4H polytype of CdSnO3, under stress-free conditions by HSE06 on r2SCAN+rVV10 geometries (remark: not checked against measurements; the 4H hexagonal cell's phonons weren't tested) -> total energy with respect to the perovskite phase 256.3 meV per formula unit
4H polytype of YAlO3, under stress-free conditions by PBEsol (remark: not checked against measurements; the 4H hexagonal cell's phonons weren't tested) -> total energy with respect to the perovskite phase 534.9 meV per formula unit
CaGeO3 ilmenite, under stress-free conditions by r2SCAN+rVV10 (remark: not checked against measurements; the ilmenite-type cell's phonons weren't tested) -> total energy with respect to the perovskite phase 154.0 meV per formula unit
4H polytype of SrCeO3, under stress-free conditions by HSE06 on r2SCAN+rVV10 geometries (remark: not checked against measurements; the 4H hexagonal cell is probably only metastable; the 4H hexagonal cell's phonons weren't tested) -> total energy with respect to the perovskite phase 467.4 meV per formula unit
AgTaO3 in its defect-pyrochlore form, under stress-free conditions by PBEsol (remark: not checked against measurements; the defect-pyrochlore cell's phonons weren't tested) -> total energy with respect to the perovskite phase 281.8 meV per formula unit
4H polytype of SrSnO3, under stress-free conditions by LDA (remark: not checked against measurements; the 4H hexagonal cell's phonons weren't tested) -> total energy with respect to the perovskite phase 530.7 meV per formula unit
defect-pyrochlore CaHfO3, stress-free by LDA (remark: not checked against measurements; the defect-pyrochlore cell is probably only metastable; the defect-pyrochlore cell is partly reconstructed; the defect-pyrochlore cell's phonons weren't tested) -> total energy with respect to the perovskite phase 1092.4 meV per formula unit